1. cubic ZrO<sub>2</sub> (111)/Ba<sub>3</sub>As<sub>2</sub>O<sub>8</sub> (0001) junction: r2SCAN+rVV10 with HSE06 band edges valence band offset of ZrO<sub>2</sub> with respect to Ba<sub>3</sub>As<sub>2</sub>O<sub>8</sub> 0.531 eV, conduction band offset of ZrO<sub>2</sub> with respect to Ba<sub>3</sub>As<sub>2</sub>O<sub>8</sub> -0.744 eV
2. F-43m AlSb(110) on P4/nmm BiOF(001): r2SCAN+rVV10 with HSE06 band edges valence band offset of AlSb with respect to BiOF 3.68 eV, conduction band offset of AlSb with respect to BiOF 1.03 eV
3. SrTiO<sub>3</sub> (100)/Cu<sub>3</sub>VSe<sub>4</sub> (100) junction: r2SCAN+rVV10 with HSE06 band edges valence band offset of SrTiO<sub>3</sub> with respect to Cu<sub>3</sub>VSe<sub>4</sub> -0.529 eV, conduction band offset of SrTiO<sub>3</sub> with respect to Cu<sub>3</sub>VSe<sub>4</sub> 1.11 eV
4. FeAs<sub>2</sub> (010)/GaAs (110) junction: r2SCAN+rVV10 with HSE06 band edges valence band offset of FeAs<sub>2</sub> with respect to GaAs -0.241 eV, conduction band offset of FeAs<sub>2</sub> with respect to GaAs -0.223 eV
5. K<sub>2</sub>SnCl<sub>6</sub> (110)/BaSnO<sub>3</sub> (110) junction: r2SCAN+rVV10 with HSE06 band edges valence band offset of K<sub>2</sub>SnCl<sub>6</sub> with respect to BaSnO<sub>3</sub> -1.02 eV, conduction band offset of K<sub>2</sub>SnCl<sub>6</sub> with respect to BaSnO<sub>3</sub> 0.0894 eV
6. BaMg<sub>2</sub>P<sub>2</sub> (10-11)/AgGaSe<sub>2</sub> (110) junction, lattice match 2: r2SCAN+rVV10 with HSE06 band edges valence band offset of BaMg<sub>2</sub>P<sub>2</sub> with respect to AgGaSe<sub>2</sub> 0.310 eV, conduction band offset of BaMg<sub>2</sub>P<sub>2</sub> with respect to AgGaSe<sub>2</sub> 0.678 eV
7. Ba<sub>2</sub>ZrS<sub>4</sub> (001)/AlP (100) junction: r2SCAN+rVV10 with HSE06 band edges valence band offset of Ba<sub>2</sub>ZrS<sub>4</sub> with respect to AlP -1.31 eV, conduction band offset of Ba<sub>2</sub>ZrS<sub>4</sub> with respect to AlP -2.21 eV
8. Gd<sub>2</sub>Sn<sub>2</sub>O<sub>7</sub> (110)/Gd<sub>3</sub>GaO<sub>6</sub> (110) junction: r2SCAN+rVV10 with HSE06 band edges (remark: 4f levels left out) valence band offset of Gd<sub>2</sub>Sn<sub>2</sub>O<sub>7</sub> with respect to Gd<sub>3</sub>GaO<sub>6</sub> -0.788 eV, conduction band offset of Gd<sub>2</sub>Sn<sub>2</sub>O<sub>7</sub> with respect to Gd<sub>3</sub>GaO<sub>6</sub> -1.56 eV